PBEsol run on LiGe [I41/amd, no. 141], Si on the Ge site (site 1 of 2), with 16.7% silicon finished: electronic density of states near the Fermi level (within about 0.4 eV) = 0.215 states/eV per atom
r2SCAN run on IrPtSi2 [Pmn21, no. 31], (100)-oriented surface, 7.1 Å thick layer finished: electronic density of states near the Fermi level (within about 0.4 eV) = 0.411 states/eV per atom
MACE-MPA-0+D3(BJ) (machine-learned potential) run on metacinnabar (mercury sulfide), (110)-oriented surface, 22.9 Å thick layer finished: γ_surf = 0.35 J/m2
LDA run on Li2TaNbS6 [Pmc21], W substituting for Ta, 1 in 4 (remark: doubtful: it includes the strain energy of another functional's geometry) finished: energy of substitution = 1.66 eV